Simulation summary

gaseous Al(CH3CH(CH2)CH3)Br2 (10 Pa in 100 Pa of N2) was studied in unimolecular rate theory on PBE0-D3(BJ) (remark: the same calculation in ωB97M-V missed its lab check on main-group rates), where its log10 of the total unimolecular decomposition rate constant in s⁻¹ at 100 °C, one-step channels equals -3.4, its log10 of the total unimolecular decomposition rate constant in s⁻¹ at 200 °C, one-step channels equals -0.1, its log10 of the total unimolecular decomposition rate constant in s⁻¹ at 300 °C, one-step channels equals 2.2, its log10 of the total unimolecular decomposition rate constant in s⁻¹ at 400 °C, one-step channels equals 3.7 and its temperature giving a total first-order rate constant of 0.01 s⁻¹ for one-step unimolecular decomposition equals 135 °C.
Within unimolecular rate theory on ωB97M(2)//PBE0-D3(BJ), gaseous Ta(CH3O)5 (10 Pa in 100 Pa of N2) (remark: the same calculation in ωB97M-V missed its lab check on main-group rates; faster routes may be missing) is found to have a log10 of the total unimolecular decomposition rate constant in s⁻¹ at 100 °C, one-step channels of -18.3, a log10 of the total unimolecular decomposition rate constant in s⁻¹ at 200 °C, one-step channels of -10.1, a log10 of the total unimolecular decomposition rate constant in s⁻¹ at 300 °C, one-step channels of -5.1, a log10 of the total unimolecular decomposition rate constant in s⁻¹ at 400 °C, one-step channels of -2.4 and a temperature giving a total first-order rate constant of 0.01 s⁻¹ for one-step unimolecular decomposition of 415 °C.
Within unimolecular rate theory on PBE0-D3(BJ), gaseous AlH3 (10 Pa in 100 Pa of N2) (remark: the same calculation in ωB97M-V missed its lab check on main-group rates) is found to have a log10 of the total unimolecular decomposition rate constant in s⁻¹ at 100 °C, one-step channels of -24.3, a log10 of the total unimolecular decomposition rate constant in s⁻¹ at 200 °C, one-step channels of -16.9, a log10 of the total unimolecular decomposition rate constant in s⁻¹ at 300 °C, one-step channels of -12.1, a log10 of the total unimolecular decomposition rate constant in s⁻¹ at 400 °C, one-step channels of -8.8 and a temperature giving a total first-order rate constant of 0.01 s⁻¹ for one-step unimolecular decomposition of 775 °C.
gaseous MoO2(acac)2 (10 Pa in 100 Pa of N2, acac: acetylacetonate) was studied in unimolecular rate theory on ωB97M(2)//PBE0-D3(BJ) (remark: the same calculation in ωB97M-V missed its lab check on main-group rates), where its log10 of the total unimolecular decomposition rate constant in s⁻¹ at 100 °C, one-step channels equals -13.6, its log10 of the total unimolecular decomposition rate constant in s⁻¹ at 200 °C, one-step channels equals -8.1, its log10 of the total unimolecular decomposition rate constant in s⁻¹ at 300 °C, one-step channels equals -4.5, its log10 of the total unimolecular decomposition rate constant in s⁻¹ at 400 °C, one-step channels equals -2.0 and its temperature giving a total first-order rate constant of 0.01 s⁻¹ for one-step unimolecular decomposition equals 400 °C.
gaseous Al(CH3CH(CH2)CH3)2(Me-amd) (10 Pa in 100 Pa of N2, Me-amd: N,N'-dimethylacetamidinate) was studied in unimolecular rate theory on CCSD(T)//PBE0-D3(BJ) (remark: the same calculation in ωB97M-V missed its lab check on main-group rates; faster routes may be missing), where its log10 of the total unimolecular decomposition rate constant in s⁻¹ at 100 °C, one-step channels equals -18.9, its log10 of the total unimolecular decomposition rate constant in s⁻¹ at 200 °C, one-step channels equals -12.1, its log10 of the total unimolecular decomposition rate constant in s⁻¹ at 300 °C, one-step channels equals -7.6, its log10 of the total unimolecular decomposition rate constant in s⁻¹ at 400 °C, one-step channels equals -4.3 and its temperature giving a total first-order rate constant of 0.01 s⁻¹ for one-step unimolecular decomposition equals 475 °C.
gaseous HiPr-amd (10 Pa in 100 Pa of N2, HiPr-amd: N,N'-diisopropylacetamidine) was studied in unimolecular rate theory on CCSD(T)//PBE0-D3(BJ) (remark: the same calculation in ωB97M-V missed its lab check on main-group rates; faster routes may be missing), where its log10 of the total unimolecular decomposition rate constant in s⁻¹ at 100 °C, one-step channels equals -19.5, its log10 of the total unimolecular decomposition rate constant in s⁻¹ at 200 °C, one-step channels equals -12.6, its log10 of the total unimolecular decomposition rate constant in s⁻¹ at 300 °C, one-step channels equals -8.0, its log10 of the total unimolecular decomposition rate constant in s⁻¹ at 400 °C, one-step channels equals -4.2 and its temperature giving a total first-order rate constant of 0.01 s⁻¹ for one-step unimolecular decomposition equals 470 °C.
gaseous AlH2(acac) (10 Pa in 100 Pa of N2, acac: acetylacetonate) was studied in unimolecular rate theory on r²SCAN-D4//PBE0-D3(BJ) (remark: the same calculation in ωB97M-V missed its lab check on main-group rates), where its log10 of the total unimolecular decomposition rate constant in s⁻¹ at 100 °C, one-step channels equals -13.1, its log10 of the total unimolecular decomposition rate constant in s⁻¹ at 200 °C, one-step channels equals -7.6, its log10 of the total unimolecular decomposition rate constant in s⁻¹ at 300 °C, one-step channels equals -4.0, its log10 of the total unimolecular decomposition rate constant in s⁻¹ at 400 °C, one-step channels equals -1.5 and its temperature giving a total first-order rate constant of 0.01 s⁻¹ for one-step unimolecular decomposition equals 375 °C.
gaseous AlH(CH3)Br (10 Pa in 100 Pa of N2) was studied in unimolecular rate theory on ωB97M-V//PBE0-D3(BJ) (remark: this method missed its lab check on main-group rates), where its log10 of the total unimolecular decomposition rate constant in s⁻¹ at 100 °C, one-step channels equals -26.5, its log10 of the total unimolecular decomposition rate constant in s⁻¹ at 200 °C, one-step channels equals -18.1, its log10 of the total unimolecular decomposition rate constant in s⁻¹ at 300 °C, one-step channels equals -12.6, its log10 of the total unimolecular decomposition rate constant in s⁻¹ at 400 °C, one-step channels equals -8.7 and its temperature giving a total first-order rate constant of 0.01 s⁻¹ for one-step unimolecular decomposition equals 690 °C.